First-principles data

| Compound | System | Theory | C-Co-N bond angle [°] | C2Me2-Co-N angle [degrees] |
|---|---|---|---|---|
| gaseous Co(C2Me2)(CO)2(NO) | name: (2-butyne)dicarbonyl(nitrosyl)cobalt | ωB97X-D3(BJ) | 114 | 115 |